PBEsol run on IrIn6Se2S [P1, no. 1], substitutional Sn impurity at the In site (site 6 of 6), doped with 16.7% tin finished: density of states within about 0.4 eV of the Fermi level = 0.192 states/eV per atom
PBEsol run on Nb5Pt [P-1, no. 2] finished: density of states within about 0.4 eV of the Fermi level = 0.820 states/eV per atom, shear modulus (Hill average) = 65.70 GPa, Young's modulus (Hill average) = 178.2 GPa, Poisson's ratio (Hill average) = 0.356, longitudinal speed of sound in a polycrystal = 5.244 km/s, transverse speed of sound in a polycrystal = 2.479 km/s
r2SCAN run on BaRu2BP [I4mm] finished: density of states within about 0.4 eV of the Fermi level = 0.297 states/eV per atom
PBEsol run on Ta2Cu3 [I4/mmm, no. 139], substitutional Ni impurity at the Cu site (next to 8 Cu and 4 Ta), 1 of 15 replaced finished: density of states within about 0.4 eV of the Fermi level = 0.770 states/eV per atom
r2SCAN run on LaCuO3 [R-3c], Te substituting for Cu, 1 in 8 finished: density of states within about 0.4 eV of the Fermi level = 0.242 states/eV per atom
PBEsol run on FePt12In3 [P4/mmm], neutral In-on-Pt antisite (site 5 of 5), 32-atom cell finished: density of states within about 0.4 eV of the Fermi level = 0.582 states/eV per atom, spin polarisation near the Fermi level = -2.97 %, net spin moment of the cell = 9.335 μB, largest spin moment on one atom = 3.365 μB
LDA run on Hf3Ta3Ir10 [P2/m] finished: density of states within about 0.4 eV of the Fermi level = 0.512 states/eV per atom
HSE06 run on BaAg6In6 [C2/m, no. 12], neutral Ba-on-In antisite (site 3 of 3), 26-atom supercell finished: density of states within about 0.4 eV of the Fermi level = 0.301 states/eV per atom
HSE06 run on LaIr2B2N [I4/mmm, no. 139], substitutional P impurity at the N site, 1 of 5 replaced finished: density of states within about 0.4 eV of the Fermi level = 0.095 states/eV per atom
r2SCAN run on NiAs-type SnCu [P63/mmc, no. 194], substitutional As impurity at the Cu site, doped with 6.25% arsenic finished: density of states within about 0.4 eV of the Fermi level = 0.342 states/eV per atom
r2SCAN-L run on HgGeTe [P3m1, no. 156] finished: density of states within about 0.4 eV of the Fermi level = 0.130 states/eV per atom
LDA run on MgPd4As2 [P1, no. 1], neutral Pd self-interstitial, 28-atom supercell finished: density of states within about 0.4 eV of the Fermi level = 0.362 states/eV per atom